{"formula": "CaLaCrMoO6", "sg": "Pc", "xc": "HSE06, on the structure from r²SCAN+U, of the electrons alone, at long wavelengths", "optical anisotropy Δn": 0.072, "refraction index": 2.311}
{"formula": "TaY3O7", "sg": "No. 20", "xc": "HSE06, of the electrons alone, at long wavelengths", "optical anisotropy Δn": 0.034, "refraction index": 1.986}
{"formula": "alpha-strontium metatantalate", "xc": "HSE06, of the electrons alone, at long wavelengths", "optical anisotropy Δn": 0.157, "refraction index": 2.045}
{"formula": "Ga3LaCaO7", "sg": "No. 4", "xc": "r²SCAN, of the electrons alone, at long wavelengths", "optical anisotropy Δn": 0.012, "refraction index": 1.858}
{"formula": "BaBeSiO4", "sg": "Cm", "xc": "r²SCAN, of the electrons alone, at long wavelengths", "optical anisotropy Δn": 0.025, "refraction index": 1.680}
{"formula": "scandium niobate", "sg": "No. 15", "xc": "r²SCAN, of the electrons alone, at long wavelengths", "optical anisotropy Δn": 0.167, "refraction index": 2.271}
{"formula": "Sc2GeO5", "sg": "No. 15", "xc": "HSE06, of the electrons alone, at long wavelengths", "optical anisotropy Δn": 0.017, "refraction index": 1.852}
{"formula": "indium vanadate", "sg": "No. 63", "xc": "r²SCAN, of the electrons alone, at long wavelengths", "optical anisotropy Δn": 0.073, "refraction index": 1.966}
{"formula": "β-gadolinium molybdate", "sg": "No. 113", "xc": "HSE06, on the structure from r²SCAN, of the electrons alone, at long wavelengths", "optical anisotropy Δn": 0.046, "refraction index": 1.770, "expt.": "Gd2Mo3O12 (phase not stated): refractive index = 1.8762 (at 457.9 nm, middle principal value)"}
{"formula": "wakefieldite (yttrium orthovanadate)", "xc": "HSE06, of the electrons alone, at long wavelengths", "optical anisotropy Δn": 0.179, "refraction index": 1.935, "expt.": "size of the birefringence = 0.23 (tetragonal, single crystal, at 589 nm), refractive index = 1.97 (at 800 nm)"}
{"formula": "Zr3GeO8", "sg": "No. 121", "xc": "r²SCAN, of the electrons alone, at long wavelengths", "optical anisotropy Δn": 0.086, "refraction index": 2.187}
{"formula": "Ca2Sb2O7", "sg": "Imma", "xc": "HSE06, of the electrons alone, at long wavelengths", "optical anisotropy Δn": 0.018, "refraction index": 1.864}